Computed values

r2SCAN+rVV10 predicts that the etch step (*Si)GeCl3 + *Ge-Cl → *Si + *Ge + GeCl4(g) (GeCl4 leaving, with a neighbour's Cl; once the site has reacted with 2 Cl2) on (2×1)-reconstructed Si0.5Ge0.5(100) surface with each dimer atom terminated by one chlorine atom (at the Ge that starts bonded to Cl at 2.18, Cl at 2.18, Cl at 2.19, Cl at 2.78 and Si at 2.53 Å, whose 2.53 Å bond breaks, 1.22 nm² cell) (remark: includes the strain of a crowded layer; one random arrangement of the alloy; the saddle covers only a later part of the step) has a μ⊥(TS) − μ⊥(initial surface) per cell, positive toward the vacuum of 0.01 e Å, a net charge on the reacting Si atom at the transition state from Hirshfeld population analysis of 0.01 e and a net charge on the reacting Cl atom at the transition state from Hirshfeld population analysis of -0.09 e.

r2SCAN+rVV10 predicts that the reaction AsH3(g) + Cl* → AsH2* + HCl(g) (exchange with a surface group; the molecule's H atom bonds to the surface group's Cl atom, and the rest of the molecule stays on the surface) at a surface Al atom on otherwise clean AlAs(110) (a neighbouring As bears H, 1.36 nm² cell) (remark: the saddle may be that of another motion) has a change in the slab's outward dipole per supercell on going from the initial surface to the saddle point of 0.33 e Å.

r2SCAN+rVV10 predicts that the reaction O-SiH2I* + OH → O-SiHI* + H2O (hydrogen abstraction by a radical; following O-H* + SiH2I2 → O-SiH2I* + HI; the grafted Si is bonded to one O of the surface) on (101)-oriented alpha-cristobalite SiO2 with a silanol number of 4.9 OH/nm2 (all single silanols) (1.63 nm² cell) (remark: the saddle may be that of another motion) has a change in the slab's outward dipole per supercell on going from the initial surface to the saddle point of 0.24 e Å.

r2SCAN+rVV10 gives the etch step (*Si)2SiBr2 + H2O(g) → (*Si)SiBr2(OH) + *SiH (H2O breaking the Si-Si back bond; once the site has reacted with 1 Br2) on Si(100)-(2×1):Br with one Br per dimer atom (1.18 nm² cell) (remark: includes the strain of a crowded layer; one ligand starts as a bridge to another atom; other bonds change too) an out-of-plane dipole change per cell with the reaction products still adsorbed (relative to the surface before reaction, positive outwards) of 0.02 e Å.

r2SCAN+rVV10 predicts that the reaction Ti(NMe2)3* → Ti(NMe2)2* + NMe2* (further dissociation; following Ti(NMe2)4 → Ti(NMe2)3* + NMe2*; the grafted Ti is bonded to three N of the surface) on bare β-Si3N4(0001) (1.50 nm² cell) has a Δμ (outward, per cell), adsorbed products minus pre-step surface of 0.09 e Å.

r2SCAN+rVV10 gives the reaction PH3(g) → PH2* + H* (dissociative adsorption; PH2 goes to the Al atom and H to the N atom) at two top atoms that face each other across a trough (bare Al and bare N) on clean AlN(10-10) surface (1.23 nm² cell) a change in the slab's outward dipole per supercell on going from the initial surface to the saddle point of 0.29 e Å and a Δμ (outward, per cell), adsorbed products minus pre-step surface of -0.23 e Å.

r2SCAN+rVV10 gives the etch step (*Ge)SiH2(OH) → *GeH + SiH(OH)(g) (SiH(OH) leaving) on H-Ge(111) surface with each top Ge atom singly terminated (1.25 nm² cell) (remark: the saddle covers only part of the step) a μ⊥(TS) − μ⊥(initial surface) per cell, positive toward the vacuum of -0.08 e Å, a net charge on the reacting Ge atom at the transition state from Hirshfeld population analysis of 0.06 e, a net charge on the reacting Si atom at the transition state from Hirshfeld population analysis of 0.19 e and a net charge on the reacting H atom at the transition state from Hirshfeld population analysis of -0.05 e.

r2SCAN+rVV10 gives the reaction SiH2(NEt2)2 → SiH2(NEt2)* + NEt2* (dissociative adsorption) on bare α-Al2O3(0001) (1.37 nm² cell) (remark: the saddle may be that of another motion) a change in the slab's outward dipole per supercell on going from the initial surface to the saddle point of -0.25 e Å.

r2SCAN+rVV10 predicts that a neutral S atom on C's site in H-terminated 4H-SiC(11-20) (1.07 nm² cell) has a change in the cell's outward dipole (with S in the second atomic layer, from the slab with S in the fifth atomic layer) of -0.53 e Å and a change in the cell's outward dipole (with S in the third atomic layer, from the slab with S in the fifth atomic layer) of 0.02 e Å.

r2SCAN+rVV10 predicts that the etch step *NH + HI(g) → I (on 1 Ga) + *NH-H (HI splitting its H-I bond) on GaN(10-10) with each surface Ga terminated by one F and each surface N by one H (0.99 nm² cell) has an out-of-plane dipole change per cell with the reaction products still adsorbed (relative to the surface before reaction, positive outwards) of 0.02 e Å.

r2SCAN+rVV10 predicts that the etch step *GaCl2 + Cl2(g) → *GaCl2-Cl + Cl (on 1 As), where Cl is shared with Ga (Cl2 splitting its Cl-Cl bond; once the site has reacted with 2 Cl2) on pristine GaAs(110) (1.35 nm² cell) (remark: the molecule first splits at other atoms; the saddle covers only a later part of the step) has a μ⊥(TS) − μ⊥(initial surface) per cell, positive toward the vacuum of -0.11 e Å.

r2SCAN+rVV10 gives a neutral In atom on Si's site in clean Si(001)-2×1 with a top layer of P (2.36 nm² cell) a change in the cell's outward dipole (with In in the second atomic layer, from the slab with In in the ninth atomic layer) of -0.07 e Å, a change in the cell's outward dipole (with In in the third atomic layer (between the dimer rows), from the slab with In in the ninth atomic layer) of -0.02 e Å, a change in the cell's outward dipole (with In in the fourth atomic layer (between the dimer rows), from the slab with In in the ninth atomic layer) of 0.07 e Å, a change in the cell's outward dipole (with In in the fourth atomic layer (under a dimer row), from the slab with In in the ninth atomic layer) of -0.03 e Å and a change in the cell's outward dipole (with In in the sixth atomic layer, from the slab with In in the ninth atomic layer) of -0.06 e Å.

r2SCAN+rVV10 gives a neutral P atom on N's site in AlN(0001) covered with H (H on three top atoms in four, 1.00 nm² cell) (remark: includes a rearrangement of the surface) a change in the cell's outward dipole (with P in the second atomic layer, from the slab with P in the sixth atomic layer) of 0.37 e Å.

r2SCAN+rVV10 predicts that the reaction AlCl3(g) → AlCl2* + Cl* (dissociative adsorption; AlCl2 goes to the C atom and Cl to the Si atom) at two bonded surface atoms (bare Si and bare C) on otherwise hydrogen-terminated 4H-SiC(11-20) surface (1.07 nm² cell) has a Δμ (outward, per cell), adsorbed products minus pre-step surface of -0.58 e Å.

r2SCAN+rVV10 gives a neutral In atom on Si's site in 2×1-reconstructed silicon (001) surface passivated with hydrogen (2.36 nm² cell) a change in the cell's outward dipole (with In in the top atomic layer, from the slab with In in the ninth atomic layer) of -0.26 e Å, a change in the cell's outward dipole (with In in the second atomic layer, from the slab with In in the ninth atomic layer) of -0.20 e Å, a change in the cell's outward dipole (with In in the third atomic layer (between the dimer rows), from the slab with In in the ninth atomic layer) of -0.19 e Å, a change in the cell's outward dipole (with In in the third atomic layer (under a dimer row), from the slab with In in the ninth atomic layer) of -0.24 e Å, a change in the cell's outward dipole (with In in the fourth atomic layer (between the dimer rows), from the slab with In in the ninth atomic layer) of -0.07 e Å and a change in the cell's outward dipole (with In in the fourth atomic layer (under a dimer row), from the slab with In in the ninth atomic layer) of -0.16 e Å.